HSE06 (partly with r2SCAN force constants) + T-matrix predicts that O on P's site in zinc-blende BP (F-43m) (charge +1) (remark: not checked against measurements) has a lowest resonance frequency of phonon scattering from scattering phase shifts, sharp and broad resonances alike of 11 THz. HISS predicts that a P vacancy decorated with F near the interface of a pseudomorphic In<sub>0.5</sub>Ga<sub>0.5</sub>As layer on InP(001) (2.3 Å from interface 1 on the InP side) (remark: one site in one model; a metastable level in HSE06; the same calculation in HSE06 missed its lab check) has a +2/+1 CTL relative to the In<sub>0.5</sub>Ga<sub>0.5</sub>As VBM of 0.73 eV.